Simulation summary

At the HSE06 (relaxed in HSE06) level, Cl_O in low-density a-InGaZnO$_{4}$ (4.75 g/cm³) (at an O site originally bonded to Ga at 1.88 Å, Zn at 2.01 Å, In at 2.26 Å, In at 2.45 Å) (remark: a learned potential made the glass; not checked against measurements; one site in one model) shows a V_O filling energy per ½Cl$_{2}$ (charge 0 vacant, +1 occupied, ε$_{F}$ at the CBM, negative if energy is released) of -1.96 eV and a V_O filling energy per ½Cl$_{2}$ (charge +2 vacant, +1 occupied, ε$_{F}$ at the CBM, negative if energy is released) of -2.14 eV.